DFT results

| Compound | Symmetry | Case | Theory | Remark | Result | experiment |
|---|---|---|---|---|---|---|
| SrTiO3 | R-3 | (10-11) surface, 4.4 Å film | hybrid DFT (HSE06) | - | theoretical direct gap E$_{g}$,dir 4.811 eV | bulk SrTiO3 (cubic perovskite, Pm-3m): smallest direct gap 3.75 eV (Γ-Γ) |
| InAu$_{4}$Sr$_{2}$Si$_{3}$ | P$\bar{4}$m2 | neutral vacant Au site (VAu) (site 1 of 3), 30-atom simulation cell, with respect to the elemental phases | DFT (LDA) | doubtful: it includes the strain energy of another functional's geometry | E$_{form}$ 1.64 eV | - |
| NaLa2RuO6 | P21/c | Ca substituting for Na, 1 in 4 | SCAN+rVV10 | not the ground state | theoretical largest eigenvalue gap in the neighborhood of the Fermi level 0.843 eV; theoretical ε(lowest unoccupied) − ε(highest occupied) 0.000 eV | - |
| AlInMg | P4/nmm | (100) slab, 7.7-Å-thick slab | HSE12s | - | E$_{vac}$ − E$_{F}$ 3.80 eV | - |